{"formula": "diamond cubic silicon", "case": "indium–platinum defect pair (In_Si–Pt_Si), charge 0, spin 1/2, about Cs symmetry, nucleus: Si with 4 Si at 2.34 to 2.36 Å, 6.13 Å from the atom with the most spin, mean of 2 alike", "xc": "r²SCAN on HSE06 geometries", "remark": "the isotropic part lacks core polarization", "²⁹Si isotropic hyperfine coupling constant [MHz]": -25.0, "²⁹Si anisotropic hyperfine parameter b (with A∥ = a + 2b) [MHz]": -4.76}
{"formula": "4H-silicon carbide", "sg": "P63mc, No. 186", "case": "silicon–titanium defect pair (Si_C–Ti_Si), 4H polytype, charge +3, spin 1/2, on the quasi-cubic site of C and the quasi-cubic site of Si, about Cs symmetry, nucleus: Si with 4 C at 1.81 to 1.93 Å, 1 Ti at 2.29 Å and 3 Si at 2.41 to 2.45 Å, part of the defect, 2.29 Å from the atom with the most spin", "xc": "r²SCAN on HSE06 geometries", "remark": "the ground state is unsure; the isotropic part lacks core polarization", "²⁹Si isotropic hyperfine coupling constant [MHz]": 3.66, "²⁹Si anisotropic hyperfine parameter b (with A∥ = a + 2b) [MHz]": -0.89}